DFT results

Calculations on monoclinic Ag2CuInS4 (C2) with PET-OMat-S (machine-learned potential) yield a volume of 22.5 Å³/atom. Calculations on monoclinic BeCuGaSe3 (Cc) ((001) biaxial strain, ε = -0.5%) with GLLB-SC yield a calculated smallest direct gap of 2.173 eV. Calculations on orthorhombic HfV3SiC2 (Cmcm) with HSE06 yield a volume of 11.8 Å³/atom. With LDA, we obtain for tetragonal ZrRh8 (I4/mmm) (remark: doubtful: it includes the strain energy of another functional's geometry) an energy of formation of -0.23 eV/atom.